DFT results

formula  system  method  Ta partial atomic charge (IAO) [e]  mean intrinsic atomic orbital charge per acetate ligand [e]  mean IAO partial charge on the OH ligands [e]  IAO fragment charge of coordinated H2O [e]  IAO atomic charge of the oxido ligand [e]  highest IAO charge on any H atom [e]
aqueous [TaO(C2H3O2)2(OH)2(H2O)]⁻  distorted octahedral, singlet, ligand bound by 2 carboxyl O; ligand, in any protonation state: acetate  ωB97M-V/SMD//B3LYP-D4 with no outer waters  1.88  -0.61  -0.44  0.03  -0.81  0.403